Computed values

| crystal | space group | theory | remark | net magnetic moment [μB/atom] |
|---|---|---|---|---|
| hexagonal Co7Pt | P-6m2 | DFT (r2SCAN) | - | 1.64 |
| rhombohedral ordered Ga0.25Al0.75B | R-3m | DFT (r2SCAN) | - | 0.00 |
| tetragonal ordered Hf0.75Ti0.25O2 | I-42m | DFT (r2SCAN) | - | 0.00 |
| monoclinic CsHgAlTe3 | C2/c | DFT (r2SCAN) | - | 0.00 |
| monoclinic KMgAlAs2 | P2/m | hybrid DFT (HSE06) | - | 0.00 |
| cubic GaSCl | P213 | DFT (r2SCAN) | - | 0.00 |
| tetragonal CsAgF2 | P4/mmm | DFT (r2SCAN) | - | 0.00 |
| rhombohedral BeB2O4 | R-3 | B3LYP | - | 0.00 |
| Ag2Cd3SiSe6 | Cc | r2SCAN+rVV10 | - | 0.00 |
| Ni3W4S8Br6 | P312 | r2SCAN+rVV10 | the magnetic order is undecided | 0.29 |
| cubic TaRe2Mn | Fm-3m | DFT (r2SCAN) | - | 0.56 |
| orthorhombic silver | Pmna | DFT (r2SCAN) | - | 0.00 |